Calculated properties

IrNiGe2 in Pmn2_1, orthorhombic by r2SCAN -> density of states within about 0.2 eV of the Fermi level 0.172 states/eV per atom
CsAgO in I4/mmm, P substituting for O, 1 in 12 by PBEsol -> net spin moment of the cell 0.999 μB, largest spin moment on one atom 0.270 μB
TaC in P6_3mc, hexagonal, (11-20) facet, 8.6 Å film by LDA (remark: doubtful: it includes the strain energy of another functional's geometry) -> surface energy 2.55 J/m2; vs lab value: TaC (phase not stated): mean surface energy = 1.29 J/m² (1373 K)
Ga3P3H2 in R3m, rhombohedral by PET-OMat-S+D3(BJ) (machine-learned potential) -> energy of formation -0.21 eV/atom